- PdNiSn₂(101̄0) surface [#164], 13.9 Å thick layer: HSE12s (remark: doubtful) vacuum work function 4.2 eV
- Ge9C [Cm], (010) surface, 7.7 Å film: r2SCAN meta-GGA electron affinity 4.6 eV
- NaAg2PS4 [I-42m], neutral Ag-on-P antisite, 32-atom cell: GGA-PBEsol calculated max. energy gap near EF 1.239 eV, calculated gap between the highest occupied and lowest unoccupied levels 0.000 eV
- TiMoGe₄ [#31]: DFT-LDA (remark: doubtful: it includes the strain energy of another functional's geometry) enthalpy of mixing ΔH_mix from the Pnma end members TiGe₂ and MoGe₂ 53.78 meV atom⁻¹
- SnAs, (110) film, about 12 Å thick, with Ge for the outermost Sn: GGA-PBEsol calculated VBM–CBM gap 0.0 eV
- Sc₂Ni₂O₇ [#227]: HSE06 hybrid DFT calculated max. energy gap near EF 2.071 eV, calculated gap between the highest occupied and lowest unoccupied levels 2.071 eV
- InAl₃P₃As [#25], neutral phosphorus antisite on the indium site, 32-atom supercell: r2SCAN meta-GGA (remark: doubtful: the k-points may have missed a band edge, or a crossing of bands) calculated gap between the highest occupied and lowest unoccupied levels 0.274 eV
- InAl₂B₂As₅ [#1], neutral boron vacancy (site 2 of 2), pure-element reservoirs, 30-atom supercell: PET-MAD-S 1.6 (machine-learned potential) E_form 0.7 eV
- Ba₃Mg₂Al₇ [#166], mercury dopant on an aluminum site (6-fold site), 1/28 substitution: AM05 mean density of states in a window of roughly ±0.4 eV centred on EF 0.473 states/eV per atom
- HfSn₂S₃Se₃, atomically thin sheet: GGA-PBEsol (remark: doubtful) electron affinity 5.5 eV
- InGa4AlP6 [Pmm2], Sn substituting for Ga (site 2 of 4), 1 in 8: revTPSS calculated max. energy gap near EF 1.243 eV, calculated gap between the highest occupied and lowest unoccupied levels 0.000 eV
- Pt₂Ni₂Cu₂Al₉ [#156], neutral platinum vacancy (site 1 of 2), pure-element reservoirs, 45-atom supercell: r2SCAN meta-GGA E_form 3.4 eV
- ZrSnO₄(100) surface [#119], 5.9 Å thick layer: r2SCAN meta-GGA surface energy γ 1.1 J m-2
- ZrW₂MoN₂(110) surface [#99], 4.3 Å thick layer: r2SCAN meta-GGA (remark: doubtful) mean density of states in a window of roughly ±0.2 eV centred on EF 0.883 states/eV per atom
- BaSn₂O₃ [#5], neutral tin self-interstitial, 36-atom supercell: DD-r2SCANH+SOC (remark: doubtful) calculated max. energy gap near EF 1.300 eV
- In₃Al₂NP₄ [#8]: DFT-LDA (remark: doubtful: it includes the strain energy of another functional's geometry) E_f -0.4 eV atom⁻¹
- Au2In6Sn [P-3m1], neutral Au vacancy, 36-atom cell, from the pure elements: PET-MAD-S 1.6 (machine-learned potential) E_form 1.0 eV
- dittmarite-type KH₂NiPO₅(100) surface, 5.5 Å thick layer: r2SCAN meta-GGA calculated VBM–CBM gap 2.2 eV
- Hf₂TiInC [#10]: MS1 mean density of states in a window of roughly ±0.4 eV centred on EF 0.640 states/eV per atom
- CrGa₄ [#229], neutral chromium antisite on the gallium site, supercell size: 25 atoms, chemical potential limit: Ga-rich: GGA-PBEsol E_form 3.6 eV
- Ti3VC2P2 [P3m1], (11-20) surface, 7.8 Å film: WC vacuum work function 4.1 eV
- MgZnGa₄Se₆Te₂ [#5]: DFT-LDA hole effective mass mh* harmonically averaged over directions 0.278 m_e, enthalpy of mixing ΔH_mix from the C2 end members MgGa₂Se₃Te and ZnGa₂Se₃Te 15.75 meV atom⁻¹
- In₇P₂As₂Sb₃ [#119], bismuth dopant on an antimony site (site 1 of 2), 1/6 substitution: PET-OMat-S (machine-learned potential) substitutional energy 0.4 eV
- silver aluminum sulfide (AgAlS₂) [#166], (101̄0) slab, 10.1 Å thick layer: HSE06 hybrid DFT VBM depth below vacuum 5.7 eV
- CaZn [#166], nickel dopant on a zinc site, 1/14 substitution: GGA-PBEsol substitutional energy 0.1 eV
- MgIn₁₂Sn₃ [#123], neutral magnesium antisite on the indium site (site 4 of 5), 32-atom supercell: r2SCAN meta-GGA mean radial displacement of the defect's first coordination shell (positive outward) -0.048 Å, maximum host-atom displacement 0.234 Å
- KLaFe₂O₆ [#123], neutral potassium antisite on the lanthanum site, 40-atom supercell: MS1 (remark: doubtful) net spin magnetic moment per cell 29.93 μ_B
- Gd₃InO₆ [#148], zirconium dopant on an indium site (site 2 of 2), 1/4 substitution: GGA-PBEsol net spin magnetic moment per cell 83.07 μ_B, max. atomic spin moment ms 6.806 μ_B
- TaCo₆Ge₆(101̄1) surface [#191], 11.2 Å thick layer: HSE06 hybrid DFT calculated VBM–CBM gap 0.0 eV
- layered perovskite Sr2RuO4 [I4/mmm]: r2SCAN meta-GGA length of lattice vector a 3.850 Å, c-axis lattice parameter 12.80 Å; vs expt.: a = 3.87, c = 12.74 Å
- Ag2CuTiS4 [I-42m], Cr substituting for Ti, 1 in 4: HSE06 hybrid DFT substitutional energy 2.9 eV
- PdCuBr₆ [#12]: rVV10 atomic volume 27 Å³/atom